Simulation summary

crystal  symmetry  method  remark  maximum zone-center phonon frequency (no LO-TO splitting) [cm⁻¹]
La3Ga5NbO14  C2  r²SCAN  without LO-TO splitting  746